DFT results

Task: estimate the r2SCAN meta-GGA result for an O atom (neighbours Ga at 1.87 Å (which has 4 O), Zn at 1.93 Å (4 O), Zn at 2.06 Å (4 O), Zn at 2.20 Å (4 O); 2.64 Å from the defect) at an O vacancy (charge +1; the missing O was bonded to 1 In, 1 Ga and 2 Zn; nearest metals Zn at 1.9 Å, Ga at 2.0 Å, In at 2.5 Å, Zn at 2.9 Å and Ga at 3.7 Å) in amorphous InGaZnO4 (cooled at 3 K/ps) (remark: a learned potential made the glass; this form is never the stable one in HSE06).
Answer: net s spin on the atom (in its PAW sphere) 0.007 electrons and net p spin on the atom (in its PAW sphere) 0.055 electrons

Task: estimate the r2SCAN meta-GGA result for a Zn atom (neighbours O at 1.92, 1.92 and 1.97 Å; H at 1.80 and 1.92 Å; nearest metal Zn at 2.94 Å; 1.8 Å from the defect) at an O vacancy holding two H (charge +1; as two H on metals; the missing O was bonded to 1 In, 1 Ga and 2 Zn; nearest metals Ga at 1.7 Å, Zn at 1.9 Å, Zn at 2.3 Å, In at 2.8 Å and Zn at 3.5 Å) in a-InGaZnO (In:Ga:Zn = 1:3:2) (remark: a learned potential made the glass; this form is never the stable one in HSE06).
Answer: net s spin on the atom (in its PAW sphere) -0.003 electrons, net p spin on the atom (in its PAW sphere) 0.013 electrons and net d spin on the atom (in its PAW sphere) 0.048 electrons